Computed values

Calculations on Co2NiSi6 (cobalt nickel silicide) (P-3m1, No. 164) ((0001) biaxial strain, ε = -0.5%) with PBEsol yield a lattice strain Δd/d_0 of the (0001) planes of 0.344 %.